Simulation summary

* ScIn(PO4)2 [I-4m2]: HSE06 E_form -2.6 eV/atom